Computed values

Os7Re (P-6m2) by PET-OMAD-S (machine-learned potential) -> polycrystalline transverse sound velocity 3.156 km/s, θD from elastic constants 433.5 K
Ge2Se (Cmcm), under an applied pressure of 2 GPa by r²SCAN+rVV10 -> volume per atom 23.5 Å3/atom
Li3NbS3Te (R3m) by PBEsol -> volume per atom 28.6 Å3/atom
B4TaTi (Pmmm), m/n superlattice, m = 1, n = 1 by AM05 -> mean density of states in a window of roughly ±0.4 eV centred on EF 0.233 states/eV per atom
B2C2Mg (I4/mcm) by LDA -> volume per atom 8.8 Å3/atom
InSbSe3 (Cmc2_1) by HSE06+D3(BJ) -> theoretical band gap 0.59 eV; vs observed: InSbSe3 (α, orthorhombic): band gap = 1.1 eV
Y2ScInN4 (Cmmm) by AM05 -> mh* (harmonic average over directions) 0.366 m₀
PbS4Sr3 (P4/mmm) by r2SCAN (remark: without LO-TO splitting) -> top zone-centre optical mode 244 1/cm
CaPtPb2O6 (Cmmm), at 5 GPa by PET-OMat-S (machine-learned potential) (remark: without LO-TO splitting) -> top zone-centre optical mode 613 1/cm
AuTa (P4/nmm) by PET-OMAD-S (machine-learned potential) (remark: without LO-TO splitting) -> top zone-centre optical mode 175 1/cm
CaCd2GeSi (I4mm) by MACE-MPA-0 (machine-learned potential) -> lowest ω_opt(Γ) (< 0 if imaginary) 55.15 1/cm
GaScY (P4/nmm) by PBEsol (remark: without LO-TO splitting) -> top zone-centre optical mode 244 1/cm
AsGa2InP2 (I-4m2), under an applied pressure of 0.5 GPa by GW (G0W0@r²SCAN) -> theoretical band gap 1.72 eV
LaMgOScZr (Pmmm) by r2SCAN -> theoretical band gap 0.00 eV
B2 RuAl (Pm-3m), -4.5% uniaxial strain along [111], other dimensions held by r2SCAN -> average nearest-neighbor distance 2.466 Å, shortest bond length from Al to its first coordination sphere 2.466 Å, maximum first-shell Al–neighbour separation r_max 2.570 Å
PZn7 (Fm-3m) by PET-MAD-S 1.6 (machine-learned potential) (remark: without LO-TO splitting) -> top zone-centre optical mode 195 1/cm